Computed values

| crystal | system | method | remark | ¹¹⁵In quadrupolar coupling constant C_Q [MHz] | asymmetry parameter of the nuclear quadrupole interaction |
|---|---|---|---|---|---|
| In-Ga-Zn oxide (amorphous, 3:2:1 metal atomic ratio) | In atom (with a share of the trapped electrons; neighbours O at 2.27, 2.28, 2.51 and 2.64 Å; nearest metal In at 2.96 Å; 1.62 Å from the defect) at an O vacancy (charge 0; the missing O was bonded to 2 In and 1 Zn; nearest metals In at 1.6 Å, In at 2.3 Å, Ga at 2.8 Å, Zn at 2.9 Å and Ga at 3.4 Å) | HSE06 on r2SCAN geometries | such values missed their lab check, which had only other elements; a learned potential made the glass | 246 | 0.44 |